AgCuBrI (P3m1, no. 156)
functional: HSE06
calculated minimum direct band gap: 2.122 eV
direction-averaged hole mass m_h (harmonic mean): 0.604 m₀

KTlAu2I4 (I222, no. 23), -1.2% biaxial strain in the (010) plane
functional: PBEsol
calculated minimum direct band gap: 2.307 eV